{"compound": "orthorhombic SrScS₂", "space_group": "Imma, #74", "system": "C2/m-ordered", "method": "PET-OMat-S (machine-learned potential)", "polycrystalline transverse sound velocity [km s⁻¹]": 3.392, "θD from the mean sound velocity [K]": 398.0}
{"compound": "orthorhombic CsMg₃CdAs₃", "space_group": "Pmm2, #25", "method": "PBEsol", "polycrystalline transverse sound velocity [km s⁻¹]": 2.101, "θD from the mean sound velocity [K]": 232.6}
{"compound": "CaPbSn2Te4", "space_group": "Imma", "system": "Imma order with 62% unlike pairs", "method": "PET-OMAD-S (machine-learned potential)", "polycrystalline transverse sound velocity [km s⁻¹]": 1.836, "θD from the mean sound velocity [K]": 191.6}
{"compound": "LaY4", "space_group": "I4/m", "method": "PBEsol", "polycrystalline transverse sound velocity [km s⁻¹]": 2.075, "θD from the mean sound velocity [K]": 216.9}
{"compound": "orthorhombic RbKMg₂BiSb", "space_group": "Aem2, #39", "method": "SevenNet-0 (machine-learned potential)", "polycrystalline transverse sound velocity [km s⁻¹]": 1.539, "θD from the mean sound velocity [K]": 154.9}
{"compound": "orthorhombic SrLi₂SiTe₄", "space_group": "I222, #23", "method": "PBEsol", "polycrystalline transverse sound velocity [km s⁻¹]": 1.754, "θD from the mean sound velocity [K]": 189.8}
{"compound": "tetragonal Ti₃Ru₂Cu", "space_group": "I4/mmm, #139", "system": "I4/mmm ordering, 67% unlike pairs", "method": "PET-OMAD-S (machine-learned potential)", "polycrystalline transverse sound velocity [km s⁻¹]": 2.701, "θD from the mean sound velocity [K]": 374.2}
{"compound": "monoclinic ordered Hg₀.₅Zn₀.₅Se₀.₅Te₀.₅", "space_group": "C2, #5", "system": "P1 ordering, 50% unlike pairs", "method": "Stillinger-Weber (force field)", "polycrystalline transverse sound velocity [km s⁻¹]": 1.789, "θD from the mean sound velocity [K]": 196.6}
{"compound": "monoclinic LaGdO₃", "space_group": "P2/c, #13", "method": "PBEsol", "polycrystalline transverse sound velocity [km s⁻¹]": 2.442, "θD from the mean sound velocity [K]": 332.2}
{"compound": "monoclinic TaV₃Cu₂", "space_group": "C2/m, #12", "method": "PET-OMAD-S (machine-learned potential)", "polycrystalline transverse sound velocity [km s⁻¹]": 2.307, "θD from the mean sound velocity [K]": 327.1}
{"compound": "tetragonal BeFe₂Si", "space_group": "P4/mmm, #123", "method": "vdW-DF2", "polycrystalline transverse sound velocity [km s⁻¹]": 4.076, "θD from the mean sound velocity [K]": 623.0}
{"compound": "hexagonal ErV₂", "space_group": "P6/mmm, #191", "method": "PBEsol", "polycrystalline transverse sound velocity [km s⁻¹]": 1.917, "θD from the mean sound velocity [K]": 249.5}
{"compound": "orthorhombic ordered Mg₀.₂₅Zn₀.₅Hg₀.₂₅Se", "space_group": "Aem2, #39", "method": "PET-OMAD-S (machine-learned potential)", "polycrystalline transverse sound velocity [km s⁻¹]": 1.859, "θD from the mean sound velocity [K]": 213.3}
{"compound": "orthorhombic ordered ZnSe₀.₂₅S₀.₂₅Te₀.₅", "space_group": "Ama2, #40", "method": "Stillinger-Weber (force field)", "polycrystalline transverse sound velocity [km s⁻¹]": 2.546, "θD from the mean sound velocity [K]": 290.9}
{"compound": "HfTiZr2O2", "space_group": "P1", "method": "MACE-MPA-0 (machine-learned potential)", "polycrystalline transverse sound velocity [km s⁻¹]": 2.999, "θD from the mean sound velocity [K]": 405.3}
{"compound": "Sr2Ir", "space_group": "I4/mcm", "method": "LDA", "polycrystalline transverse sound velocity [km s⁻¹]": 1.783, "θD from the mean sound velocity [K]": 196.5}